Calculated properties

B2 ScCd (Pm3̄m), r2SCAN-relaxed structure by r²SCAN + spin-orbit coupling → mean Fermi velocity 4.66 ×10⁵ m/s